DFT results

Formula, Case, Theory, Result
the gas-phase reaction Al(CH3CH(CH3)O)(CH3)2 + cyclo[CH2SiH2CH2SiH2] → Al(CH2SiH2CH2SiH2CH3)(CH3CH(CH3)O)(CH3), second reactant: a molecular model of a carbosilane ring of two Si; surface modeled: a low-k organosilicate, ωB97X-D3(BJ), "reacting Al-C bond length in reactant 1 1.95 Å; Al–C Mayer bond order in the first reactant (reacting bond) 1.08; Al partial charge in the first reactant (Hirshfeld scheme) 0.61 e; Si–C interatomic distance for the bond undergoing reaction in the second reactant 1.89 Å; Si-C Mayer BO (reacting bond, reactant 2) 1.03; net atomic charge of the reacting Si in reactant 2 by Hirshfeld partitioning 0.34 e"
pre-reaction complex of the gas-phase ligand exchange Ga(C2H5)3 + AlCl3 → Ga(C2H5)2Cl + Al(C2H5)Cl2, multiplicity = 1, ωB97X-D3(BJ), aluminum–carbon distance for the bond that the reaction forms 2.98 Å; Mayer bond order of the Al–C bond formed in the reaction 0.05